Calculated properties

Compound & Space group & System & Functional & Result \\
\hline
Mo1 O13 V4 & Pmm2, no. 25 & - & r2SCAN meta-GGA & theoretical E_gap 1.5 eV \\
Sb1 Si2 Te1 Ti2 & P4mm, no. 99 & - & a learned potential, which relaxed it where DFT didn't & MLIP equilibrium volume V0 17.88 A^3/atom; ML-potential formation energy at its own relaxed geometry -0.544 eV per atom; energy above the hull after geometry optimization with a machine-learning force field alone 20 meV atom⁻¹ \\
Lu1 Ni1 Pb1 & F-43m, no. 216 & - & PBEsol with the coupling to phonons & Sommerfeld coefficient 13.00 mJ/(mol K²) \\
Ga1 Zn1 & Pnma, no. 62 & - & r2SCAN meta-GGA & theoretical E_gap 0.0 eV \\
Al1 Co1 La2 O6 & R-3, no. 148 & - & r²SCAN+U, of the electrons alone, at long wavelengths & refractive index n 2.280; Δn 0.022 \\
Cl6 Na1 Rb2 Sc1 & Fm-3m, no. 225 & - & HSE06 hybrid DFT & theoretical E_gap 5.5 eV \\
Mg5HgGa3Al & P4mm & - & r2SCAN meta-GGA & ρ 4.87 g/cm^3; energy relative to competing phases 70 meV atom⁻¹; cohesive energy 2.21 eV per atom; N(EF) 0.33 per eV per atom \\
HgCdI4 & Pban & - & vdW-DF-cx & ρ 5.69 g/cm^3; energy relative to competing phases 15 meV atom⁻¹ \\
C3 Th1 Y2 & P-3m1, no. 164 & - & r2SCAN meta-GGA & ρ 7.07 g/cm^3; energy relative to competing phases 249 meV atom⁻¹; cohesive energy 6.37 eV per atom; N(EF) 0.81 per eV per atom \\
O4 Ta1 Tl3 & P63, no. 173 & - & r²SCAN+rVV10 & largest stress-optical coefficient 33.4 per TPa; largest Brillouin scattering figure of merit n⁷p²/ρv 2120.7 10⁻⁹ m² s/kg \\
O3 Sb1 Tl1 & P-31c, no. 163 & - & HSE06 hybrid DFT & theoretical E_gap 3.2 eV \\
Li4CaSn4Te7 & P21/m & - & r2SCAN meta-GGA & theoretical E_gap 1.1 eV \\
Si4OCl4 & Pm & - & r²SCAN+D4 & ρ 2.05 g/cm^3; energy relative to competing phases 161 meV atom⁻¹ \\
Cl1 F1 Lu2 P1 & P-3m1, no. 164 & - & r²SCAN+rVV10 & magnetic moment 0.0 μB/atom \\
C1 Lu1 Sn1 Y1 & P63mc, no. 186 & - & r2SCAN meta-GGA & mean atomic volume 21 A^3/atom \\
Na1 Se1 Tl1 & F-43m, no. 216 & - & r2SCAN meta-GGA & mean atomic volume 28 A^3/atom \\
Cu2 Na2 S4 Zr1 & C2/m, no. 12 & - & a calculation of effective masses (r²SCAN on HSE06's structure, without spin-orbit coupling) & average effective mass of holes 0.85 m_e; electron DOS mass 0.67 m_e; electron effective mass in the lightest direction 0.31 m_e; m*e along the heaviest axis 2.76 m_e; interband spacing to the next-higher band at the electron band edge 1.58 eV; density of states effective mass of holes mdh 1.61 m_e \\
B2 C4 La1 & Cmmm, no. 65 & - & PBEsol, at 300 K with vibrations & V(300 K) from PBEsol including phonons 11.36 A^3/atom \\
Cl6 Cs2 Ge1 Mg1 & Fm-3m, no. 225 & - & r²SCAN+rVV10 & enthalpy of formation -1.9 eV per atom \\
ZnAu2Cl4 & I-4 & - & r²SCAN+rVV10 & enthalpy of formation -0.6 eV per atom \\
Cd1 Na1 Sb1 & Pnma, no. 62 & - & r2SCAN meta-GGA & enthalpy of formation -0.4 eV per atom \\
L12 YAl3 & Pm-3m, no. 221 & - & r2SCAN meta-GGA & mean atomic volume 19 A^3/atom \\
LiCuSb & F-43m & - & r2SCAN meta-GGA & ρ 5.89 g/cm^3; energy relative to competing phases 1 meV atom⁻¹; cohesive energy 3.02 eV per atom; N(EF) 0.37 per eV per atom \\
Ge1 Sb1 & Fm-3m, no. 225 & - & r2SCAN meta-GGA & magnetic moment 0.0 μB/atom \\
CaHfO3 & R3c & - & r2SCAN meta-GGA & ρ 6.81 g/cm^3; energy relative to competing phases 16 meV atom⁻¹; cohesive energy 7.03 eV per atom \\
Er4 Hg1 Pb4 Se11 & C2/m, no. 12 & - & r2SCAN meta-GGA & mean atomic volume 28 A^3/atom \\
Ta4N5 & I4/m & - & PBEsol, at 300 K with vibrations & V(300 K) from PBEsol including phonons 11.10 A^3/atom \\
Ag1 O4 Re1 & I41/a, no. 88 & - & r2SCAN meta-GGA & theoretical Eg^dir 2.57 eV \\
NaB2PO6 & P21 & - & r2SCAN meta-GGA & mean atomic volume 10 A^3/atom \\
Mg1 N2 Zr1 & R-3m, no. 166 & start: r²SCAN & GW (G0W0 from r²SCAN) & theoretical E_gap 2.1 eV \\
In1 Li1 Pd2 & Fm-3m, no. 225 & - & r2SCAN meta-GGA & theoretical E_gap 0.0 eV \\
Ba1 N2 Si1 & Cmce, no. 64 & - & r²SCAN+rVV10 & enthalpy of formation -1.4 eV per atom \\